Calculated properties

We ran HSE06 on CsVBr3 (No. 194) and found that its heat of formation is -1.8 eV/atom.
When MnVTe2 (No. 164) (transition: Néel) is calculated with PBE force theorem, the θCW (magnetic force theorem) is -471 K.
We ran r²SCAN on SrRuH3 (No. 221) and found that its density ρ is 6.04 g/cm³, its decomposition energy ΔEd (compound minus competing phases) is 201 meV/atom, its cohesion energy is 3.45 eV/atom and its electronic DOS g(EF) is 0.26 per eV per atom.
When DyOI (No. 129) is calculated with PBE, the mean atomic volume is 27 Å³/atom.